- CoNi2 [No. 71]: DFT (PBEsol) ρa(300 K) 1.7 uOhm cm, ρ (I ∥ b) at 300 K 1.9 uOhm cm, electrical resistivity along the c axis at 300 K 1.9 uOhm cm
- Li2Nd2Si3 [No. 63]: r2SCAN meta-GGA ρa(300 K) 47 uOhm cm, ρ (I ∥ b) at 300 K 89 uOhm cm, electrical resistivity along the c axis at 300 K 47 uOhm cm
- Co3Ga2Ge [No. 65]: DFT (PBEsol) ρa(300 K) 11 uOhm cm, ρ (I ∥ b) at 300 K 12 uOhm cm, electrical resistivity along the c axis at 300 K 11 uOhm cm
- MgMnPt6 [No. 123]: DFT (PBEsol) ρa(300 K) 13 uOhm cm, electrical resistivity along the c axis at 300 K 16 uOhm cm
- Pd5HgAs [P4/mmm]: PBEsol + spin-orbit coupling ρa(300 K) 9.2 uOhm cm, electrical resistivity along the c axis at 300 K 8.8 uOhm cm
- TaRh2Zn [I4/mmm]: r2SCAN meta-GGA ρa(300 K) 41 uOhm cm, electrical resistivity along the c axis at 300 K 5.7 uOhm cm
- CaRhIn [Pnma]: r2SCAN meta-GGA ρa(300 K) 22 uOhm cm, ρ (I ∥ b) at 300 K 15 uOhm cm, electrical resistivity along the c axis at 300 K 19 uOhm cm
- Nb2AuSn [I4/mmm]: PBEsol + spin-orbit coupling ρa(300 K) 12 uOhm cm, electrical resistivity along the c axis at 300 K 26 uOhm cm
- NaEuS2 [No. 166]: DFT (PBEsol) ρa(300 K) 43 uOhm cm, electrical resistivity along the c axis at 300 K 250 uOhm cm
- Pd7Se4 [P21212]: r2SCAN meta-GGA ρa(300 K) 110 uOhm cm, ρ (I ∥ b) at 300 K 110 uOhm cm, electrical resistivity along the c axis at 300 K 71 uOhm cm
- Fe5Al2 [R-3m]: DFT (PBEsol) ρa(300 K) 11 uOhm cm, electrical resistivity along the c axis at 300 K 28 uOhm cm
- SnTa3S6 [No. 193]: PBEsol + spin-orbit coupling ρa(300 K) 38 uOhm cm, electrical resistivity along the c axis at 300 K 840 uOhm cm
- BaNi2P2 [No. 139]: r2SCAN meta-GGA ρa(300 K) 26 uOhm cm, electrical resistivity along the c axis at 300 K 76 uOhm cm
- Sc2VCo3 [No. 166]: r2SCAN meta-GGA ρa(300 K) 20 uOhm cm, electrical resistivity along the c axis at 300 K 14 uOhm cm
- Ta4NiP [No. 124]: r2SCAN meta-GGA ρa(300 K) 79 uOhm cm, electrical resistivity along the c axis at 300 K 38 uOhm cm
- Sc4RhPd3 [No. 123]: r2SCAN meta-GGA ρa(300 K) 11 uOhm cm, electrical resistivity along the c axis at 300 K 12 uOhm cm
- InBi [No. 129]: PBEsol + spin-orbit coupling ρa(300 K) 65 uOhm cm, electrical resistivity along the c axis at 300 K 130 uOhm cm; vs expt.: resistivity 100 μΩ cm
- YNi4As2 [No. 136]: r2SCAN meta-GGA ρa(300 K) 57 uOhm cm, electrical resistivity along the c axis at 300 K 26 uOhm cm
- NdNiC2 [No. 38]: r2SCAN meta-GGA ρa(300 K) 40 uOhm cm, ρ (I ∥ b) at 300 K 84 uOhm cm, electrical resistivity along the c axis at 300 K 110 uOhm cm
- MgPd6Bi [No. 123]: r2SCAN meta-GGA ρa(300 K) 18 uOhm cm, electrical resistivity along the c axis at 300 K 22 uOhm cm
- CaZnSn [No. 186]: PBEsol + spin-orbit coupling ρa(300 K) 22 uOhm cm, electrical resistivity along the c axis at 300 K 51 uOhm cm
- Mg2Ga [P-62c]: r2SCAN meta-GGA ρa(300 K) 34 uOhm cm, electrical resistivity along the c axis at 300 K 27 uOhm cm
- LuZnSn2 [No. 129]: r2SCAN meta-GGA ρa(300 K) 21 uOhm cm, electrical resistivity along the c axis at 300 K 45 uOhm cm
- NbTe3 [No. 63]: PBEsol + spin-orbit coupling ρa(300 K) 27 uOhm cm, ρ (I ∥ b) at 300 K 180 uOhm cm, electrical resistivity along the c axis at 300 K 95 uOhm cm